Computed values

With DFT-PBEsol, we obtain for Mo substituting for Nb (site 2 of 2) in LaYNb2O8 (space group C2) (1 in 4) a net spin magnetization integrated over the cell of 1 μB.
Calculations on an arsenic-on-sulfur substitution (AsS) (next to 1 Cd and 3 Hg) in cadmium mercury sulfide CdHgS2 (space group P3m1) (1/18 substitution) with PW91 (remark: doubtful) yield a net spin magnetization integrated over the cell of 0.500 μB and a highest spin moment of any atom of 0.067 μB.
With DFT-PBE, we obtain for a (110) slab of Mg-Pt-Ag compound Mg2PtAg (space group P4/mmm) (6.6 Å slab) (remark: doubtful) a DOS near E_F (about ±0.2 eV) of 0.388 states/eV per atom.
With DFT-PBEsol, we obtain for the zirconia(101) surface (space group P42/nmc) (8.8 Å slab) an electron affinity (EA) of 3.17 eV. Measurements on ZrO2 (phase not stated) find an electron affinity of 2.07 eV.
Calculations on the indium scandium nitride InSc2N3 (space group Amm2) with DFT-HSE06 yield a computed largest energy gap near the Fermi level of 2.121 eV and a computed HOMO-LUMO energy gap ΔE_HL of 2.121 eV.
With DFT-PBEsol, we obtain for the (11-20) surface of PbCdSTe (space group R3m) (6.4 Å film) a computed VBM–CBM gap of 1.80 eV.
Calculations on the GaAlPSb(11-20) surface (space group R3m) (8.2 Å slab) with HSE06@PBE yield an electron affinity (EA) of 3.86 eV.
With optB88-vdW, we obtain for tetragonal tungsten disilicide (remark: doubtful: it includes the strain energy of another functional's geometry) a ΔE_f of -0.18 eV/atom. Experimentally, WSi2 (I4/mmm) has a formation enthalpy of -94.1 kJ/mol (298 K).